Computed values

P substituting for Cu at the (211) twin boundary in θ-CuAl2, 1.36 solute atoms/nm² by r2SCAN (remark: not checked against measurements; may include another fault beside the boundary) -> segregation energy at the most favourable site relative to the corresponding bulk CuAl$_2$ site, negative if bound -0.21 eV